A pair made of chlorine on the carbon site and nitrogen on the carbon site (Cl_C–N_C) in 4H-SiC (4H, charge state +1, S = 1/2, hh configuration on the C sublattice, approx. C1 symmetry) was studied in r²SCAN on HSE06 geometries, where its combined contribution of all carbon atoms to the net spin magnetisation equals 0.27 electrons, its combined contribution of all chlorine atoms to the net spin magnetisation equals 0.02 electrons, its combined contribution of all nitrogen atoms to the net spin magnetisation equals 0.00 electrons and its combined contribution of all silicon atoms to the net spin magnetisation equals 0.70 electrons.